monoclinic hafnium dioxide (#14), oxygen divacancy (Vac(O)–Vac(O)), on the O site with 4 Hf neighbours at a mean 2.20 Å and the O site with 3 Hf neighbours at a mean 2.08 Å, net spin 1 μB at charge +1 and 0 μB at charge 0
functional: HSE06 hybrid DFT
remark: such values missed their lab check
PL band width W(0 K) for electron capture by the +1 state: 0.43 eV

RuAl (ruthenium monoaluminide) (#221), interstitial-interstitial H–O complex, CsCl type structure, 108-site supercell
functional: r2SCAN meta-GGA
remark: not checked against measurements
binding energy (most stable structure identified, positive for attraction and negative for repulsion): 0.024 eV

TaAl3 (tantalum trialuminide) (#139), D022 structure, in compression along [001], other stresses relaxed
functional: DFT (PBEsol)
compressive true stress σ_true at 0.8% compressive strain: 2.20 GPa
compressive true stress σ_true at 2% compressive strain: 5.59 GPa
compressive true stress σ_true at 4% compressive strain: 11.5 GPa
compressive true stress σ_true at 6% compressive strain: 17.4 GPa
compressive true stress σ_true at 8% compressive strain: 23.3 GPa
compressive true stress σ_true at 10% compressive strain: 28.7 GPa

NbAs (niobium monoarsenide) (#109), freestanding (001) thin film (t = 2.95 nm), 20 atomic layers, unlike faces with the top one Nb-terminated, with 8.3 O atoms/nm² adsorbed in an ordered layer on the top face, 300 K, current along the less conductive in-plane <100> axis, by projection on atomic spheres
functional: r2SCAN meta-GGA
relative contribution of atomic layer 6 from the top (arsenic) to the ballistic conductance: 0.5 %
relative contribution of atomic layer 7 from the top (niobium) to the ballistic conductance: 3.6 %
relative contribution of atomic layer 8 from the top (arsenic) to the ballistic conductance: 0.3 %
relative contribution of atomic layer 9 from the top (niobium) to the ballistic conductance: 3.0 %
relative contribution of atomic layer 10 from the top (arsenic) to the ballistic conductance: 0.3 %
relative contribution of atomic layer 11 from the top (niobium) to the ballistic conductance: 3.6 %